First-principles data

tetragonal Al₃CuNi₃Pt (P4mm, tetragonal) | HSE06 | N(E) within ~0.4 eV of E_F: 0.279 states/eV per atom
tetragonal Ir₂MnHf₃ (P4/mmm, tetragonal) | TM | N(E) within ~0.4 eV of E_F: 0.482 states/eV per atom
cubic InNaGe (F4̄3m, cubic) | AM05 | N(E) within ~0.4 eV of E_F: 0.105 states/eV per atom
triclinic Ga₃Cu₈Ca₃ (P1̄, triclinic), neutral calcium vacancy (VCa) (4-fold site), periodic cell with 28 atoms | PBEsol | N(E) within ~0.4 eV of E_F: 0.426 states/eV per atom
epsilon-Ni₃N | r2SCAN+rVV10 | N(E) within ~0.4 eV of E_F: 0.645 states/eV per atom
La2Sc4Ge3O2 (I4/mmm) | LDA | N(E) within ~0.4 eV of E_F: 0.569 states/eV per atom
hexagonal Cr₂W₃N₅ (P6̄m2, hexagonal), niobium dopant on a tungsten site (NbW) (site 2 of 2), site fraction 1/12 | r²SCAN | N(E) within ~0.4 eV of E_F: 0.677 states/eV per atom
tetragonal Al₃Cu₃NbTa (P4mm, tetragonal), cobalt dopant on a copper site (CoCu) (next to 2 Al, 6 Cu, 2 Nb and 2 Ta), site fraction 1/12 | WC | N(E) within ~0.4 eV of E_F: 0.588 states/eV per atom
tetragonal FeCaPN (P4/nmm, tetragonal), sodium dopant on a calcium site (NaCa), site fraction 1/8 | PBEsol | N(E) within ~0.4 eV of E_F: 0.348 states/eV per atom
Pb3SnO (Pm-3m) | LDA | N(E) within ~0.4 eV of E_F: 0.293 states/eV per atom | maximum zone-centre vibrational frequency of the computational cell: 170.5 1/cm
tetragonal SnPt₉Zr₂ (P4/mmm, tetragonal), neutral platinum vacancy (VPt) (site 2 of 4), periodic cell with 24 atoms | r²SCAN | N(E) within ~0.4 eV of E_F: 0.225 states/eV per atom
MgVRuCo (F-43m), neutral Ru vacancy, 32-atom cell | LDA (remark: doubtful: the average over energy may be far from the value at the Fermi level itself, and can even change the other way) | N(E) within ~0.4 eV of E_F: 0.587 states/eV per atom
triple perovskite Ta₂CoBa₃O₉, neutral oxygen vacancy (VO) (next to 2 Ta), periodic cell with 30 atoms | r²SCAN | N(E) within ~0.4 eV of E_F: 0.115 states/eV per atom | spin polarization around the Fermi energy: -62.48 % | net spin magnetic moment per cell: 4.36 μB | largest single-site spin moment (m_max): 2.410 μB
Y2Pt4CuGe3 (P-4m2) | r2SCAN+SOC | N(E) within ~0.4 eV of E_F: 0.504 states/eV per atom
orthorhombic GaAlCu₂Y (Fmm2, orthorhombic) | MS0 | N(E) within ~0.4 eV of E_F: 0.449 states/eV per atom
triclinic MoNb₂Se₆ (P1̄, triclinic), neutral niobium-on-molybdenum antisite (NbMo), periodic cell with 36 atoms | HSE06+D3(BJ) | N(E) within ~0.4 eV of E_F: 0.242 states/eV per atom